DD-RSH-CAM predicts that vanadium replacing zirconium in monoclinic ZrO2 has a shortest V–O bond length, q = -2 of 2.06 angstrom and a V off-site displacement, q = -2 of 0.22 angstrom.